- Ge4SSeTe2, 2D slab, +0.8% biaxial strain in its plane: rev-vdW-DF2 electron affinity 3.90 eV
- aluminium orthophosphate (AlPO4) (I-4): PBEsol hole mass (harmonic mean over directions) 4.200 m_e
- Hf2ZrTi2N5 (R-3m), -1.5% uniaxial strain along [0001]: PBE lattice constant a 3.167 Å, lattice constant c 37.68 Å, density 9.348 g/cm³, mean distance to the nearest neighbour 2.201 Å, shortest distance from N to its first shell of neighbours 2.170 Å, longest distance from N to its first shell of neighbours 2.260 Å
- NiPtIr2Ge4 (Pm): SevenNet-0 (machine-learned potential) bulk modulus 136 GPa
- cubic rubidium silicofluoride, +1% uniaxial strain along [001]: PBEsol (remark: doubtful) hole mass (harmonic mean over directions) 7.927 m_e
- AlInZnO4 (Imma): PBEsol mean electron mass 0.25 electron masses
- HfTiO4 (Pnc2): LAK (remark: doubtful) mean electron mass 2.06 electron masses
- SnGeSe2, 2D slab, +3.2% uniaxial strain in its plane, at right angles to a shortest lattice vector: PBEsol energy relative to the unstrained cell 2.271 meV/atom, uniaxial stress, positive in tension 0.543 N/m
- 33R-SiC (R3m), -1% uniaxial strain along [1-100]: GFN1-xTB (tight binding) hole mass (harmonic mean over directions) 1.057 m_e [experimental value: unstrained SiC (4H, P63mc): hole mass 1 m_e (300 K)]
- Sn2ZrBa3O9 (P4/mmm): r2SCAN (remark: without LO-TO splitting) top optical phonon 713 cm⁻¹
- AlFeTm (Amm2): PBE lattice constant a 8.618 Å, lattice constant b 5.344 Å, lattice constant c 9.129 Å
- CuMgO3 (R-3): PBE elastic constant C44 60.99 GPa, largest spin moment on one atom 0.424 μB, Poisson's ratio (Hill average) 0.310, longitudinal speed of sound in a polycrystal 7.163 km/s, transverse speed of sound in a polycrystal 3.755 km/s, elastic Debye temperature 578.1 K
- SnRuBa2O6 (P4/mmm), +1% uniaxial strain along [100]: PET-OMat-S (machine-learned potential) energy relative to the unstrained cell 0.874 meV/atom, uniaxial stress, positive in tension 1.976 GPa
- Al8P3As5 (Pm): PBEsol (remark: doubtful) static permittivity 11.1
- Ge3SiO8 (P2/m): rSCAN hole mass (harmonic mean over directions) 1.306 m_e
- Sb2AlAs3 (I-4m2): LDA density of states within about 0.2 eV of the Fermi level 0.299 states/eV per atom
- ZrHfCN (R3m), -2.25% biaxial strain in the (0001) plane: LDA volume 11.5 Å³ per atom
- LaYO3 (P-3m1), +0.8% biaxial strain in the (0001) plane: HSE06@PBE calculated smallest direct gap 5.639 eV
- o-hafnium(IV) oxide (Pca2_1), +0.8% uniaxial strain along [100]: PBEsol longest distance from O to its first shell of neighbours 2.239 Å, mean transverse strain -0.200 %
- GeSi5N8 (Pm): LDA calculated smallest direct gap 4.109 eV
- Mn16Hf6GeSi6 (R3m): PBE net moment 0.29 μB per atom
- monoclinic InVO4 (C2/m): PBEsol static permittivity 9.9
- BiIn3PAs3 (Amm2): PBE density 5.420 g/cm³, mean distance to the nearest neighbour 2.691 Å, lattice constant a 4.417 Å, lattice constant b 8.961 Å, lattice constant c 12.53 Å, mean distance from the Bi site to its 4 nearest neighbours 2.845 Å
- Al2AsSb (P-4m2): PBEsol volume 25.9 Å³ per atom
- cubic perovskite MoPbO3 (Pm-3m), at 6 GPa: r2SCAN+rVV10 volume 12.3 Å³ per atom
- ZrHf3O8 (C2/m), -2% biaxial strain in the (001) plane: PBE (remark: doubtful) mean electron mass 0.75 electron masses
- Al2Ti4CN (P-3m1): rev-vdW-DF2 (remark: doubtful: it includes the strain energy of another functional's geometry) energy of formation -1.02 eV per atom
- Ru5Si3 (Pbam), +1.2% uniaxial strain along [001]: PET-OMat-S (machine-learned potential) volume 13.2 Å³ per atom
- MnCo3Fe4 (P4/mmm): LAK calculated band gap 0.00 eV
- Mg2CaAs2 (P-3m1): MACE-MPA-0+D3(BJ) (machine-learned potential) energy of formation -0.97 eV per atom
- VNbHf2N4 (C2/m), +1.6% uniaxial strain along [010]: SevenNet-l3i5 (machine-learned potential) volume 10.9 Å³ per atom
- HfNiSi2 (Pmn21): PBE volume 14.3 Å³ per atom